First-principles data

Q: What does optB88-vdW give for a (10-10) slab of Ir3Mg2Sb (about 8 Å thick (on the ordered crystal's own axes))?
A: The density of states within about 0.2 eV of the Fermi level is 0.661 states/eV per atom.

Q: What does r²SCAN give for a (1 0 0)-oriented surface of AlCu3Pt4 [C2/m, no. 12] (9.9 Å film)?
A: The density of states within about 0.2 eV of the Fermi level is 0.344 states/eV per atom.